First-principles data

ωB97M-V/SMD//B3LYP-D4 with no outer waters predicts that the ligand-exchange equilibrium [Hf(OH)4(H2O)2] + NH2OH ⇌ [Hf(NH2O)(OH)3(H2O)2] + H2O in water (ligand, in any protonation state: hydroxylamine) (remark: not checked against measurements, and ωB97M-V/SMD's mean absolute error on binding constants is 8.1 log units) has a log10 of the equilibrium constant at 25 °C of 2.4 and a standard Gibbs energy of reaction at 25 °C of -13.9 kJ/mol.
HSE06 hybrid DFT predicts that a W_i center in hafnon (HfSiO4) has a distance from the W atom to its nearest neighbour, O (charge +6) of 1.75 Å, a distance from the W atom to its nearest neighbour, O (charge +5) of 1.75 Å, a distance from the W atom to its nearest neighbour, O (charge +3) of 2.02 Å, a distance from the W atom to its nearest neighbour, O (charge +2) of 2.08 Å, a distance from the W atom to its nearest neighbour, O (charge +1) of 2.15 Å and a distance from the W atom to its nearest neighbour, O (charge 0) of 2.17 Å.
HSE06-D3(BJ)//r2SCAN+rVV10 predicts that the reaction O-H* + HfCl4 → O-HfCl3* + HCl at a full inhibitor layer of acetic acid (bound by AcOH + OH* → C2H3O2* + H2O; 3.4 per nm²), less one molecule per cell, on W native oxide, modeled as a-WO3 with 4.1 OH/nm² (1.46 nm² cell) (remark: not checked against measurements; a structure isn't fully relaxed; one patch of a glass that a learned potential made) has an activation barrier (from the adsorbed state) of 1.03 eV.
r2SCAN meta-GGA gives PdBe12 in I4/mmm (r2SCAN structure) a mean Fermi velocity of 6.76 ×10⁵ m/s.
GGA-PBEsol gives interstitial H in a stack of orthorhombic Hf0.5Zr0.5O2 between TiN(111) electrodes (1.8 Å from the electrode's outer plane at interface 2, 6.3×10¹³ per cm²) (remark: one site in one model; the oxide holds a little charge at the Fermi level; only its sign was checked against measurements) a shift of the electron barrier (positive if the effective work function rises) of 0.04 eV.
HSE06 hybrid DFT predicts that amorphous In-Ga-O (In:Ga = 1:5) containing one interstitial H2 molecule (mean over sites beside voids) (remark: a learned potential made the glass; not checked against measurements) has a lowest single-hop barrier (charge 0, H2 moves to another place) of 0.96 eV and a lowest single-hop barrier (charge 0, from H2 to one H on metal and a hydroxyl) of 0.84 eV.
r2SCAN meta-GGA predicts that a Ga atom (bonded to 4 O; 2.47 Å from the defect) at an O vacancy holding two H (charge +2; as one H on metal and a hydroxyl; the missing O was bonded to 2 In and 1 Ga; nearest metals Ga at 1.9 Å, In at 2.1 Å, In at 2.2 Å, Ga at 3.2 Å and Ga at 3.2 Å) in In-Ga-Zn oxide (amorphous, 1:3:2 metal atomic ratio) (remark: such values missed their lab check; a learned potential made the glass) has a quadrupole coupling C_Q of ⁷¹Ga of 17.3 MHz and a field-gradient asymmetry η of 0.85.
ωB97M-V/SMD//B3LYP-D4 gives the second transition state in the aqueous cleavage of the B-O bond of B(OH)2-OSi(OH)3 (a cluster model of borosilicate glass) by H2PO4⁻ (3 further explicit waters, etchant at 1 mol/L, associative path; at this point: H transfer) a B-O Wiberg bond order (bond to the leaving group) of 0.55, an intrinsic atomic orbital charge on the central B of 0.88 e and an intrinsic atomic orbital charge on the leaving O of -0.82 e.
r2SCAN meta-GGA gives the C_O–N_O complex in baddeleyite-type HfO2 (charge +2, at a 3-fold site of O, C1 symmetry, atom: the defect's N, with 1 C and 3 Hf as neighbours) a single-atom (Einstein) wavenumber (stiffest axis, with all other atoms held) of 1179 cm-1, a single-atom (Einstein) wavenumber (middle axis, with all other atoms held) of 420 cm-1 and a single-atom (Einstein) wavenumber (softest axis, with all other atoms held) of 375 cm-1.
scalar-relativistic ωB97M-V gives a homonuclear pair of neutral hafnium atoms in isolation (lowest electronic state found, classical scattering by the repulsive part of the potential, by centre-of-mass energy) (remark: not checked against measurements) a momentum-transfer cross section (at 100 eV) of 5.07 Å², a momentum-transfer cross section (at 300 eV) of 3.40 Å², a momentum-transfer cross section (at 1000 eV) of 2.07 Å² and a momentum-transfer cross section (at 3000 eV) of 1.23 Å².
HISS gives Cu on In's site near the interface of amorphous Al2O3 on bixbyite In2O3(001) (3.7 Å into the bixbyite In2O3 from interface 1) (remark: one site in one model; shallow levels aren't counted) a stable charge with the Fermi level at the VBM of bixbyite In2O3 of 0.00 e and a stable charge with the Fermi level at the CBM of bixbyite In2O3 of -1 e.
rev-vdW-DF2 predicts that Mo((CH3)3CN)2(N(CH3)2)2 adsorbed on Si-terminated hexagonal MoSi2(10-11) (remark: this method missed its lab check on binding energies; some starts fell apart, so it may be short-lived) has a harmonic free energy of adsorption at 10 Pa (200 °C) of -0.29 eV, a harmonic free energy of adsorption at 10 Pa (300 °C) of 0.12 eV and a harmonic free energy of adsorption at 10 Pa (400 °C) of 0.52 eV.
B3LYP-D4/C-PCM gives the first intermediate in the aqueous cleavage of the Si-N bond of Si(NH2)2F-NH2 (a cluster model of silicon nitride) by water (3 further explicit waters, in pure water, associative path; at this point: adduct) a Si-N distance (bond to the leaving group) of 1.750 Å, a Si-O distance (new bond) of 2.079 Å and an angle between the new bond and the bond to the leaving group of 84 degrees.
ωB97M-V//PBE0-D3(BJ) gives the gas-phase reaction GaH2(OEt) → GaH3 + MeCHO (remark: not checked against measurements) a reaction enthalpy at 298 K of 124.0 kJ/mol, a Gibbs energy of reaction at 298 K and 1 bar of 81 kJ/mol, a Gibbs energy of reaction at 500 K and 1 bar of 51 kJ/mol and a Gibbs energy of reaction at 700 K and 1 bar of 22 kJ/mol.
HSE06 hybrid DFT gives the C_Si–Zn_Si complex in Si (charge 0, spin 1, about C3v symmetry, nucleus: Si with 4 Si at 2.36 to 2.37 Å, 3.85 Å from the atom with the most spin, mean of 3 alike) (remark: the isotropic part lacks core polarization) a principal ²⁹Si hyperfine value (smallest in size) of -2.65 MHz, a principal ²⁹Si hyperfine value (middle in size) of -2.73 MHz and a principal ²⁹Si hyperfine value (largest in size) of -7.64 MHz.
r2SCAN+rVV10 predicts that the etch step *NH2 + *NH → *N + NH3(g) (NH3 forming from NH2 and a neighbouring NH; once the site has reacted with 3 HCl) on bare TiN(100) (1.16 nm² cell) (remark: not checked against measurements; a higher saddle may lie on the way; its electronic state is in doubt; the initial surface may have a lower form; the saddle covers only a later part of the step; the saddle covers only part of the step) has a reverse barrier (from the adsorbed products) of 1.51 eV.